Computed values

DFT (PBEsol) gives Ga2Sc3N5 [R3m] a cell volume per atom of 13 A^3/atom.